Simulation summary

amorphous phase of InGaZnO₄ (3 K/ps quench), O atom (bonded to 1 In, 1 Ga and 2 Zn; 3.04 Å from the defect) at an O vacancy (charge 0; the missing O was bonded to 1 Ga and 2 Zn; nearest metals Ga at 1.4 Å, Zn at 1.8 Å, Zn at 1.9 Å, Ga at 2.9 Å and Ga at 3.0 Å) / r²SCAN (remark: such values missed their lab check; a learned potential made the glass) / quadrupole coupling C_Q of ¹⁷O -0.70 MHz / field-gradient asymmetry η 0.46